interstitial H in amorphous In-Ga-Zn oxide (In:Ga:Zn = 5:1:3), mean over samples, Fermi level at the conduction band minimum, against ½H2 | DFT-r2SCAN (remark: a learned potential made the glass; the activation energy is too high, to judge by measurements) | formation plus migration energy for long-range diffusion, from the lowest-energy site, charge state +1: -0.24 eV
H interstitial defect in amorphous InGaZnO4, 168-atom sample no. 5, Fermi level at the conduction band minimum, against ½H2 | DD-PBE0 (remark: a learned potential made the glass; the activation energy is too high, to judge by measurements) | formation plus migration energy for long-range diffusion, from the lowest-energy site, charge state +1: 0.63 eV